DFT results

Crystal, System, Method, Remark, Bader charge of the Ar atom (defect charge +4) [e]
m-ZrO2, Ar interstitial (Ar_i), r2SCAN, this charge state isn't settled, -0.03